First-principles data

* CdMnCl4 (P2/m, No. 10), free-standing 2D crystal, 2 layers: PBE+U magnetization M 0.83 Bohr magnetons per atom
* Ga4TeSe3 (P3m1, No. 156), As_Se (site 2 of 3), 16.7% As: HSE06 hybrid DFT (remark: doubtful: the step to a band edge, which was taken from another method's bands, may not hold here) computed largest spacing between adjacent energy levels near the Fermi level 0.371 eV
* PtNiGe2 (Pmn21), (100) surface, 5.5 Å film: DFT (PBE) average nearest-neighbour interatomic distance 2.397 Å, height difference between the highest and lowest nuclei in the film 3.637 Å, closest atom–atom distance 2.327 Å
* In2Ga2AlP5 (Imm2), (010) surface, 6.0 Å film: DFT-LDA IP 5.37 eV